Li2SnGeS4 (Cm) / r2SCAN / computed Eg: 2.2 eV
Zn2GaSn intermetallic (Pmma) / HSE06 / computed Eg: 0.0 eV